formula & space group & method & product of resistivity and electron mean free path along the least favourable axis [×10⁻¹⁶ Ω m²] \\
\hline
AlInSr & Ima2, orthorhombic & r2SCAN & 64.1 \\
Cs4Au3Tl & Pmm2 & r2SCAN & 678 \\